[PBE0@PBE] MgSn2O3 [P21/m], (010) surface, 4.0 Å film: electron affinity (EA) = 1.79 eV
[DFT-PBEsol] InGaAlAs3(11-20) surface [P3m1], t_film = 8.2 Å: electron affinity (EA) = 4.07 eV
[HSE06@PBE] GaAl4AsSb4 [P1], (010) surface, 4.3 Å film: electron affinity (EA) = 3.48 eV
[r2SCAN+rVV10] TiO2(10-11) surface [P3_121], t_film = 3.9 Å: electron affinity (EA) = 4.66 eV; vs measured: TiO2 (rutile, P42/mnm): electron affinity = 3.9 eV (approximate)